With B1WC, we obtain for GaSc2N3 (Imm2) a theoretical band gap of 3.87 eV.